Calculated properties

formula, case, functional, remark, result
gaseous BCl(OiPr), name: chloro(isopropoxo)boron, G0W0@ωB97X-D3(BJ)//ωB97X-D3(BJ), not checked against measurements, "ionisation energy of occupied level 1, counted from the highest, degenerate levels grouped 8.4 eV; ionisation energy of occupied level 2, counted from the highest, degenerate levels grouped 11.6 eV; ionisation energy of occupied level 3, counted from the highest, degenerate levels grouped 11.9 eV; ionisation energy of occupied level 4, counted from the highest, degenerate levels grouped 12.2 eV; ionisation energy of occupied level 5, counted from the highest, degenerate levels grouped 12.5 eV; ionisation energy of occupied level 6, counted from the highest, degenerate levels grouped 12.7 eV"
gaseous GaF2, name: gallium difluoride, G0W0@ωB97X-D3(BJ)//ωB97X-D3(BJ), not checked against measurements, "ionisation energy of occupied level 1, counted from the highest, degenerate levels grouped 10.4 eV; ionisation energy of occupied level 2, counted from the highest, degenerate levels grouped 14.4 eV; ionisation energy of occupied level 3, counted from the highest, degenerate levels grouped 14.8 eV; ionisation energy of occupied level 4, counted from the highest, degenerate levels grouped 15.0 eV; ionisation energy of occupied level 5, counted from the highest, degenerate levels grouped 15.7 eV; ionisation energy of occupied level 6, counted from the highest, degenerate levels grouped 16.6 eV"
gaseous CF3CF2CH3, "name: 1,1,1,2,2-pentafluoropropane", G0W0@ωB97X-D3(BJ)//ωB97X-D3(BJ), -, "ionisation energy of occupied level 1, counted from the highest, degenerate levels grouped 13.3 eV; ionisation energy of occupied level 2, counted from the highest, degenerate levels grouped 14.9 eV; ionisation energy of occupied level 3, counted from the highest, degenerate levels grouped 15.6 eV; ionisation energy of occupied level 4, counted from the highest, degenerate levels grouped 15.7 eV; ionisation energy of occupied level 5, counted from the highest, degenerate levels grouped 16.4 eV; ionisation energy of occupied level 6, counted from the highest, degenerate levels grouped 16.6 eV"
gaseous GeFI3, name: fluorotriiodogermane, G0W0@ωB97X-D3(BJ)//ωB97X-D3(BJ), -, "ionisation energy of occupied level 1, counted from the highest, degenerate levels grouped 10.0 eV; ionisation energy of occupied level 2, counted from the highest, degenerate levels grouped 10.2 eV; ionisation energy of occupied level 3, counted from the highest, degenerate levels grouped 10.6 eV; ionisation energy of occupied level 4, counted from the highest, degenerate levels grouped 10.9 eV; ionisation energy of occupied level 5, counted from the highest, degenerate levels grouped 12.3 eV; ionisation energy of occupied level 6, counted from the highest, degenerate levels grouped 14.9 eV"
gaseous HfHCl3, name: trichlorohydridohafnium, G0W0@ωB97X-D3(BJ)//ωB97X-D3(BJ), not checked against measurements, "ionisation energy of occupied level 1, counted from the highest, degenerate levels grouped 11.7 eV; ionisation energy of occupied level 2, counted from the highest, degenerate levels grouped 12.2 eV; ionisation energy of occupied level 3, counted from the highest, degenerate levels grouped 12.6 eV; ionisation energy of occupied level 4, counted from the highest, degenerate levels grouped 13.0 eV; ionisation energy of occupied level 5, counted from the highest, degenerate levels grouped 13.6 eV; ionisation energy of occupied level 6, counted from the highest, degenerate levels grouped 14.3 eV"
gaseous SiEt(OMe)2, name: ethyldimethoxosilicon, G0W0@ωB97X-D3(BJ)//ωB97X-D3(BJ), not checked against measurements, "ionisation energy of occupied level 1, counted from the highest, degenerate levels grouped 7.6 eV; ionisation energy of occupied level 2, counted from the highest, degenerate levels grouped 10.6 eV; ionisation energy of occupied level 3, counted from the highest, degenerate levels grouped 10.9 eV; ionisation energy of occupied level 4, counted from the highest, degenerate levels grouped 11.3 eV; ionisation energy of occupied level 5, counted from the highest, degenerate levels grouped 11.7 eV; ionisation energy of occupied level 6, counted from the highest, degenerate levels grouped 11.9 eV"
gaseous GaH2(NEt2), name: (diethylamido)dihydridogallium, G0W0@ωB97X-D3(BJ)//ωB97X-D3(BJ), -, "ionisation energy of occupied level 1, counted from the highest, degenerate levels grouped 8.4 eV"
gaseous Zr(NHMe)(OMe)3, name: trimethoxo(methylamido)zirconium, G0W0@ωB97X-D3(BJ)//ωB97X-D3(BJ), not checked against measurements, "ionisation energy of occupied level 1, counted from the highest, degenerate levels grouped 8.4 eV; ionisation energy of occupied level 2, counted from the highest, degenerate levels grouped 9.9 eV; ionisation energy of occupied level 3, counted from the highest, degenerate levels grouped 10.2 eV; ionisation energy of occupied level 4, counted from the highest, degenerate levels grouped 10.5 eV; ionisation energy of occupied level 5, counted from the highest, degenerate levels grouped 10.9 eV; ionisation energy of occupied level 6, counted from the highest, degenerate levels grouped 11.6 eV"